crystal, case, method, remark, electromechanical coupling kt² [%]
wurtzite-type GaN with magnesium substituted on 8.33% and hafnium on 8.33% of the cation sites, "(0001)-oriented film at 0% biaxial strain, single Ga40Mg4Hf4N48 special quasirandom structure", LDA, not checked against measurements, 4.6